DFT results

At the r2SCAN meta-GGA level, RuNi4 (R-3m) shows a density of states within about 0.2 eV of the Fermi level of 1.367 states/eV per atom, a spin polarisation near the Fermi level of -46.61 % and a largest spin moment on one atom of 0.802 μB.
At the BLYP level, Pb3Ge2Se2Te3 (R3m) (remark: doubtful) shows a hole mass (harmonic mean over directions) of 0.199 m_e.
At the mBEEF level, KLaZr2O6 (P4/mmm) (remark: doubtful) shows a mean electron effective mass of 1.12 electron masses.
According to HSE06 hybrid DFT, CaZnAl intermetallic (F-43m, cubic) has a density of states within about 0.2 eV of the Fermi level of 0.744 states/eV per atom and a mean Fermi velocity of 4.298 10⁵ m/s.
At the r2SCAN meta-GGA level, LaLuCu2O2Se2 (P4mm) (-0.8% uniaxial strain along [100]) shows a lowest optical phonon at the zone centre (negative if imaginary) of 48.37 cm⁻¹, a mean electronic relative permittivity of 7.307 and a long-wavelength refractive index (mean over directions) of 2.703.
According to PET-OMat-S (machine-learned potential), VPt2Ag (P4/mmm) has a lowest optical phonon at the zone centre (negative if imaginary) of 80.68 cm⁻¹.
Experimentally, unstrained GeO2 (hexagonal, quartz type, P3121) has a band gap of 6.6 eV. At the M05 level, α-quartz GeO2 (P3_121, trigonal) (+2.25% shear, axes [1-100] and [11-20]) shows a computed smallest direct gap of 6.572 eV.
According to r2SCAN meta-GGA, TaMo2W3 (P4/mmm) (on the lattice of TaNb2W3) has a resistivity at 300 K of 6.9 μΩ cm.
According to MS-B86bl, GaAl2PSb2 (P3m1) has a volume of 26.9 Å³ per atom.
According to mBEEF, calcium lead tin telluride (CaPb2SnTe4) (P4/mmm, tetragonal) has a formation energy of -0.71 eV per atom.
At the TM level, CsNaSeF6 (P312, trigonal) ((0001)-plane biaxial strain: -2%) shows a computed band gap of 4.53 eV.
According to MS2, Li7P (Fm-3m) has a density of states within about 0.2 eV of the Fermi level of 0.376 states/eV per atom.